DFT results

- Sc2InSn3 in I4_1/amd: r²SCAN quadrupole coupling size (In) 22.9 MHz, highest NQR line (In) 3.82 MHz
- La2Rh4CuSb3 in P-4m2: r²SCAN quadrupole coupling size (Cu) 6.31 MHz, highest NQR line (Cu) 3.16 MHz
- CaCoZn2Ga in P4/mmm: r²SCAN quadrupole coupling size (Co) 3.77 MHz, highest NQR line (Co) 0.808 MHz, field gradient Vzz (Zn) -11.4 ×10²¹ V/m², field gradient's asymmetry (Zn) 0.11, quadrupole coupling size (Zn) 33.8 MHz, highest NQR line (Zn) 10.1 MHz
- SrMgAgGe2 in I-4m2: r²SCAN quadrupole coupling size (Ge) 34.7 MHz, highest NQR line (Ge) 5.58 MHz